Compound	Space group	Theory	Result
La$_2$TiTa$_3$N$_8$	Cm	PBEsol	atomic volume 12.1 Å³ per atom
Ti$_7$TaC$_8$	Fm-3m	r2SCAN	incompressibility 274 GPa
KW2O4F5	P2/c	HSE06+D3	calculated direct band gap 5.34 eV; calculated E$_{gap}$ with SO coupling 4.40 eV; density 5.48 g cm⁻³; energy relative to competing phases 18 meV per atom
HfSn$_3$O$_8$	Cmmm	r2SCAN	formation enthalpy -2.33 eV/atom